Computed values

We ran LDA on TiMnRhSn (space group F-43m) and found that its longitudinal speed of sound in a polycrystal is 6.045 km/s, its transverse speed of sound in a polycrystal is 3.196 km/s and its elastic Debye temperature is 440.2 K.
We ran PBEsol+DMFT on diiron silicide (space group #164) (under biaxial strain of +1% in the (0001) plane, other dimensions fixed) and found that its largest lasting moment of a d shell in the paramagnet is 2.316 μB and its largest instantaneous moment of a d shell is 2.584 μB.
When Cu1 Ir1 Sc2 (space group #225) is calculated with HSE, the lowest optical phonon at the zone centre (negative if imaginary) is 107.2 cm⁻¹.
When In1 Na1 S2 (space group #164) is calculated with HSE, the calculated band gap is 2.96 eV. Experimentally, In1 Na1 S2 (R-3m) has a band gap of 2.3 eV.
We ran HSE06+D3(BJ) on Nb3 S5 Se5 Sn2 (space group #156) and found that its density of states within about 0.4 eV of the Fermi level is 0.309 states/eV per atom.
We ran RPA@r²SCAN on Co1 H6 Y1 (space group #166) and found that its formation energy is -0.31 eV per atom.
When Ni2 Pd1 Sn1 (space group #123) is calculated with GGA-PBEsol (remark: doubtful: the average over energy may be far from the value at the Fermi level itself, and can even change the other way), the density of states within about 0.4 eV of the Fermi level is 0.751 states/eV per atom.
When ordered GaP0.2As0.8 (space group #119) is calculated with PET-MAD-S 1.6 (machine-learned potential), the formation energy is -0.45 eV per atom.
We ran optB88-vdW on Bi1 Se3 Si1 (space group #148) (remark: doubtful: it includes the strain energy of another functional's geometry) and found that its formation energy is -0.41 eV per atom.
We ran PET-OMat-S (machine-learned potential) on hcp Ir (space group P63/mmc) (+1.2% biaxial strain in the (11-20) plane) (remark: without LO-TO splitting) and found that its highest zone-center phonon frequency is 180 cm⁻¹.
We ran MACE-MPA-0 (machine-learned potential) on Cl4 In1 Na2 Tl1 (space group #10) and found that its bulk modulus is 19 GPa.
When Ir1 Mg1 Rh1 Zr1 (space group #216) (same cell size and shape as MgTiIrRh) is calculated with HSE, the density of states within about 0.2 eV of the Fermi level is 0.090 states/eV per atom.